Compound, System, Method, Remark, ¹⁷O quadrupole coupling C_Q (eQV_zz/h) [MHz]
"a-InGaZnO4 (low density, 4.75 g/cc)", "O atom (bonded to 1 In and 3 Zn; 3.95 Å from the defect) at interstitial H (charge +1; as a hydroxyl; nearest metals In at 2.6 Å, In at 2.7 Å, Zn at 3.0 Å, Zn at 3.6 Å and Zn at 3.8 Å)", LAK on r²SCAN geometries, such values missed their lab check; a learned potential made the glass, -1.64